Compound & Case & Method & Remark & Result \\
\hline
6-layer stack of BN in Ab Bc Ca Ab Ca Ab stacking & sites lettered from the bottom, anions in capitals & optB86b-vdW & not checked against measurements & avg. ESP at layer 2 atoms minus avg. ESP at layer 1 atoms (bottom-up numbering) 163.2 mV; avg. ESP at layer 3 atoms minus avg. ESP at layer 2 atoms (bottom-up numbering) 147.3 mV; avg. ESP at layer 4 atoms minus avg. ESP at layer 3 atoms (bottom-up numbering) 140.1 mV; avg. ESP at layer 5 atoms minus avg. ESP at layer 4 atoms (bottom-up numbering) -135.6 mV; avg. ESP at layer 6 atoms minus avg. ESP at layer 5 atoms (bottom-up numbering) 112.4 mV \\
AbbA/CaaC/BccB/CbbC-stacked 4-layer GaSe & sites lettered from the bottom, anions in capitals & HSE06 on r2SCAN+rVV10 geometries & not checked against measurements & avg. ESP at layer 2 atoms minus avg. ESP at layer 1 atoms (bottom-up numbering) 24.0 mV; avg. ESP at layer 3 atoms minus avg. ESP at layer 2 atoms (bottom-up numbering) 15.6 mV; avg. ESP at layer 4 atoms minus avg. ESP at layer 3 atoms (bottom-up numbering) -8.7 mV \\